First-principles data

At the r2SCAN+rVV10 level, Rb2SrCeTe4 (P2/m) shows an energy separation ΔE to the next valence band of 0.00 eV.
At the r2SCAN+rVV10 level, C13H18N2O (P21) shows an energy separation ΔE to the next valence band of 0.00 eV.
At the r2SCAN level, Rb2LiAlH6 (P-3m1) shows an energy separation ΔE to the next valence band of 0.26 eV.
According to r2SCAN+rVV10, NaBiSe2 (R-3m) has an energy separation ΔE to the next valence band of 0.49 eV.
According to r2SCAN+rVV10, Ba5Al2S8 (Cmce) has an energy separation ΔE to the next valence band of 0.00 eV.
At the r2SCAN level, Ba6Bi2Al12O27 (R3) shows an energy separation ΔE to the next valence band of 0.29 eV.
According to r2SCAN+rVV10, K5BaNbP4 (Cc) has an energy separation ΔE to the next valence band of 0.00 eV.
At the r2SCAN+rVV10 level, RbTlCdCl6 (P312) shows an energy separation ΔE to the next valence band of 0.00 eV.
At the r2SCAN+rVV10 level, C25H34O3 (P1) shows an energy separation ΔE to the next valence band of 0.35 eV.
At the r2SCAN level, Cd2SiAs4 (Pnma) shows an energy separation ΔE to the next valence band of 0.35 eV.
At the r2SCAN level, Ag5Hg4P8Cl5 (C2/m) shows an energy separation ΔE to the next valence band of 0.01 eV.
According to r2SCAN, Tl2NiPd3Se6 (P-3m1) has an energy separation ΔE to the next valence band of 0.51 eV.